Calculated properties

crystal; case; functional; bond length from Ir to Cl [Å]; shortest bond length from Ir to water [Å]; longest bond length from Ir to water [Å]
[IrCl2(H2O)4]2+ cation in aqueous media; octahedral, S = 1/2; B3LYP-D4/C-PCM with no outer waters; 2.264; 2.055; 2.074